Computed values

a symmetry test for polarity (on r2SCAN+rVV10's structure) predicts that BaZnO<sub>2</sub> (barium zinc oxide) [P3<sub>1</sub>21, no. 152] has a theoretical polarization switching field of 0 MV/cm.